G0W0@ωB97X-D3(BJ)//ωB97X-D3(BJ) gives gaseous FeCl(CO)3 (name: tricarbonylchloroiron) (remark: not checked against measurements; a ground state's spin is unsure) a binding energy of occupied level 1 counted down from the HOMO, degenerate levels counted once of 8.5 eV, a binding energy of occupied level 2 counted down from the HOMO, degenerate levels counted once of 8.7 eV, a binding energy of occupied level 3 counted down from the HOMO, degenerate levels counted once of 8.9 eV, a binding energy of occupied level 4 counted down from the HOMO, degenerate levels counted once of 9.2 eV, a binding energy of occupied level 5 counted down from the HOMO, degenerate levels counted once of 9.4 eV and a binding energy of occupied level 6 counted down from the HOMO, degenerate levels counted once of 9.6 eV. G0W0@ωB97X-D3(BJ)//ωB97X-D3(BJ) gives gaseous Ru(PhEt) (name: (ethylbenzene)ruthenium) (remark: not checked against measurements) a binding energy of occupied level 1 counted down from the HOMO, degenerate levels counted once of 6.2 eV, a binding energy of occupied level 2 counted down from the HOMO, degenerate levels counted once of 6.6 eV, a binding energy of occupied level 3 counted down from the HOMO, degenerate levels counted once of 6.6 eV, a binding energy of occupied level 4 counted down from the HOMO, degenerate levels counted once of 7.4 eV, a binding energy of occupied level 5 counted down from the HOMO, degenerate levels counted once of 7.5 eV and a binding energy of occupied level 6 counted down from the HOMO, degenerate levels counted once of 9.8 eV. G0W0@ωB97X-D3(BJ)//ωB97X-D3(BJ) predicts that gaseous OsF3 (name: osmium trifluoride) (remark: not checked against measurements) has a binding energy of occupied level 1 counted down from the HOMO, degenerate levels counted once of 9.9 eV, a binding energy of occupied level 2 counted down from the HOMO, degenerate levels counted once of 10.7 eV, a binding energy of occupied level 3 counted down from the HOMO, degenerate levels counted once of 11.1 eV, a binding energy of occupied level 4 counted down from the HOMO, degenerate levels counted once of 11.3 eV, a binding energy of occupied level 5 counted down from the HOMO, degenerate levels counted once of 11.9 eV and a binding energy of occupied level 6 counted down from the HOMO, degenerate levels counted once of 14.7 eV. G0W0@ωB97X-D3(BJ)//ωB97X-D3(BJ) predicts that gaseous Ni(dmap) (name: (1-dimethylamino-2-propoxo)nickel) (remark: not checked against measurements) has a binding energy of occupied level 1 counted down from the HOMO, degenerate levels counted once of 6.6 eV, a binding energy of occupied level 2 counted down from the HOMO, degenerate levels counted once of 6.8 eV, a binding energy of occupied level 3 counted down from the HOMO, degenerate levels counted once of 7.3 eV, a binding energy of occupied level 4 counted down from the HOMO, degenerate levels counted once of 7.4 eV, a binding energy of occupied level 5 counted down from the HOMO, degenerate levels counted once of 7.7 eV and a binding energy of occupied level 6 counted down from the HOMO, degenerate levels counted once of 7.9 eV.